sX-LDA gives Cu₃BaO₄ (#65) (+3% strain applied along the [001] axis) (remark: doubtful) a maximum spin magnetic moment on a single atom of 0.777 μB. r2SCAN+D3(BJ) gives V₂Ba₂Se₂OF₂ (#139) (+1.5% strain applied along the [100] axis) (remark: not the ground state) a maximum spin magnetic moment on a single atom of 2.372 μB, a strain energy of 1.656 meV per atom and a σ (uniaxial, tension positive) of 1.845 GPa. HSE06 hybrid DFT gives CrWCl5F (P1) (remark: not the ground state) a maximum spin magnetic moment on a single atom of 2.533 μB. PBEsol+SOC gives CuCl₃ (#12) (remark: not the ground state) a maximum spin magnetic moment on a single atom of 0.684 μB and a magnitude of the largest atomic orbital magnetic moment of 0.053 μB.